non-SCC DFTB+LJ (tight binding) gives C₅₂H₆₂Si₂ (space group #2) (under 1.5 GPa) a computed smallest direct gap of 0.701 eV.

GGA-PBEsol gives Mg3Lu4Al (space group P4/mmm) (+2.4% biaxial strain in the (001) plane, other dimensions held) a density of states within about 0.2 eV of the Fermi level of 0.840 states/eV per atom, an energy relative to the unstrained cell of 8.818 meV/atom and a mean in-plane stress, positive in tension of 2.428 GPa.

DFT-LDA gives In₃Ga₂N₅ (space group #119) (remark: doubtful: it includes the strain energy of another functional's geometry) a formation energy of -0.38 eV/atom.

GGA-PBEsol predicts that L12 Ni₃Ge (in the unit cell of Mn₃Ge) has an elastic constant C44 of 95.08 GPa, a largest spin moment on one atom of 0.000 μB, a Poisson's ratio (Hill average) of 0.290, a longitudinal speed of sound in a polycrystal of 5.495 km/s, a transverse speed of sound in a polycrystal of 2.990 km/s and an elastic Debye temperature of 438.7 K. Experimentally, unstrained Ni3Ge (L12, Pm-3m) has a C44 of 103 GPa.